compound, space group, system, functional, remark, result
cubic diamond (C), -, "tellurium substitutional (Te_C), charge +2, no free-carrier scattering, 1e20 defects/cm³", r2SCAN + T-matrix and Boltzmann transport, this method missed its lab check on dopants that give free carriers, reduction of the lattice thermal conductivity at 300 K 81 %; added thermal resistivity at 300 K 1.8 m K/kW
alpha-Al2O3, "R-3c, No. 167", "lanthanum atom occupying an aluminum lattice site (La_Al), neutral, La relaxed off the site, 1e20 defects/cm³, averaged over directions", HSE06 (partly with r2SCAN force constants) + T-matrix and Boltzmann transport, the same calculation in r2SCAN missed its lab check; may not be converged in the phonon mesh, reduction of the lattice thermal conductivity at 300 K 33 %; added thermal resistivity at 300 K 13 m K/kW
zinc-blende AlP, "F-43m, No. 216", "antimony atom occupying an aluminum lattice site (Sb_Al), neutral, 1e20 defects/cm³", r2SCAN + T-matrix and Boltzmann transport, this method missed its lab check, reduction of the lattice thermal conductivity at 300 K 72 %; added thermal resistivity at 300 K 24 m K/kW
4H-SiC, "P63mc, No. 186", "gold atom occupying a carbon lattice site (Au_C), 4H polytype, hexagonal (h) C site, charge +1, no free-carrier scattering, 1e20 defects/cm³, averaged over directions", r2SCAN + T-matrix and Boltzmann transport, this method missed its lab check on dopants that give free carriers; the defect's scattering is probably a little low, reduction of the lattice thermal conductivity at 300 K 82 %; added thermal resistivity at 300 K 10 m K/kW
beta-Si3N4, -, "zinc in an interstitial position (Zn_i), charge +2, no free-carrier scattering, 1e20 defects/cm³, averaged over directions", HSE06 (partly with r2SCAN force constants) + T-matrix and Boltzmann transport, "the same calculation in r2SCAN missed its lab check on dopants that give free carriers; the defect's scattering is probably a little low; this method makes the pure crystal's conductivity far too high; a defect's relative effect may be much too large; rough, as an atom is too loosely held to be harmonic", reduction of the lattice thermal conductivity at 300 K 37 %
w-AlN, -, "cobalt atom occupying an aluminum lattice site (Co_Al), neutral, 4 unpaired electrons, 1e20 defects/cm³, averaged over directions", HSE06 (partly with r2SCAN force constants) + T-matrix and Boltzmann transport, the same calculation in r2SCAN missed its lab check; leaves out scattering by the defect's spin or reorientation, reduction of the lattice thermal conductivity at 300 K 49 %; added thermal resistivity at 300 K 2.8 m K/kW
rock-salt MgO, -, "iron in an interstitial position (Fe_i), charge +2, 4 unpaired electrons, no free-carrier scattering, 1e20 defects/cm³", r2SCAN + T-matrix and Boltzmann transport, "this method missed its lab check on dopants that give free carriers; the defect's scattering is probably a little low; leaves out scattering by the defect's spin or reorientation; rough, as an atom is too loosely held to be harmonic", reduction of the lattice thermal conductivity at 300 K 43 %; added thermal resistivity at 300 K 14 m K/kW
corundum-type Ga2O3, -, "antimony atom occupying a gallium lattice site (Sb_Ga), neutral, 1e20 defects/cm³, averaged over directions", PBEsol (partly with r2SCAN force constants) + T-matrix and Boltzmann transport, the same calculation in r2SCAN missed its lab check, reduction of the lattice thermal conductivity at 300 K 15 %; added thermal resistivity at 300 K 11 m K/kW
c-BAs, -, "nitrogen atom occupying an arsenic lattice site (N_As), neutral, 1e20 defects/cm³", r2SCAN + T-matrix and Boltzmann transport, this method missed its lab check, reduction of the lattice thermal conductivity at 300 K 85 %; added thermal resistivity at 300 K 3.9 m K/kW
diamond cubic Si, Fd-3m, "Al on Si's site, charge -1, no free-carrier scattering, 1e20 defects/cm³", HSE06 (partly with r2SCAN force constants) + T-matrix and Boltzmann transport, the same calculation in r2SCAN missed its lab check on dopants that give free carriers, reduction of the lattice thermal conductivity at 300 K 18 %; added thermal resistivity at 300 K 1.3 m K/kW
Ge-I, -, "lead substitutional (Pb_Ge), neutral, 1e20 defects/cm³", PBEsol (partly with r2SCAN force constants) + T-matrix and Boltzmann transport, the same calculation in r2SCAN missed its lab check; the host's gap nearly or wholly closes in this functional, reduction of the lattice thermal conductivity at 300 K 39 %; added thermal resistivity at 300 K 13 m K/kW
ZnInGaO4, R3m, "interstitial Li, ordered model, charge +1, no free-carrier scattering, 1e20 defects/cm³, averaged over directions", r2SCAN + T-matrix and Boltzmann transport, "this method missed its lab check on dopants that give free carriers; the defect's scattering is probably a little low; the real, disordered material conducts heat much less well; probably a little high, from the phonon mesh", reduction of the lattice thermal conductivity at 300 K 13 %; added thermal resistivity at 300 K 5.9 m K/kW
zinc-blende AlAs, -, "indium atom occupying an aluminum lattice site (In_Al), neutral, 1e20 defects/cm³", r2SCAN + T-matrix and Boltzmann transport, this method missed its lab check, reduction of the lattice thermal conductivity at 300 K 61 %; added thermal resistivity at 300 K 15 m K/kW
zinc-blende AlSb, -, "tellurium atom occupying an antimony lattice site (Te_Sb), charge +1, no free-carrier scattering, 1e20 defects/cm³", r2SCAN + T-matrix and Boltzmann transport, this method missed its lab check on dopants that give free carriers; the defect's scattering is probably a little low, reduction of the lattice thermal conductivity at 300 K 14 %; added thermal resistivity at 300 K 2.6 m K/kW
zinc-blende GaAs, "F-43m, No. 216", "copper in an interstitial position (Cu_i), charge +1, no free-carrier scattering, 1e20 defects/cm³", PBEsol (partly with r2SCAN force constants) + T-matrix and Boltzmann transport, "the same calculation in r2SCAN missed its lab check on dopants that give free carriers; the defect's scattering is probably a little low; rough, as an atom is too loosely held to be harmonic; rough, as it relaxed to another structure than r2SCAN's; that move may be an artifact of one k-point", reduction of the lattice thermal conductivity at 300 K 49 %; added thermal resistivity at 300 K 27 m K/kW
monoclinic ZrO2, -, "carbon atom occupying a zirconium lattice site (C_Zr), neutral, C relaxed off the site, like an interstitial beside a vacancy, 1e20 defects/cm³, averaged over directions", PBEsol (partly with r2SCAN force constants) + T-matrix and Boltzmann transport, the same calculation in r2SCAN missed its lab check; the host's anharmonic force constants fit less well than usual, reduction of the lattice thermal conductivity at 300 K 24 %; added thermal resistivity at 300 K 30 m K/kW